First-principles data

Task: estimate the PET-OMAD-S (machine-learned potential) result for intermetallic Y2Hg2In (P4/mbm, No. 127).
Answer: volume per atom 24.6 Å³ per atom

Q: What does r2SCAN give for intermetallic ErNiGa5 (P4/mmm, No. 123)?
A: The volume per atom is 16.8 Å³ per atom.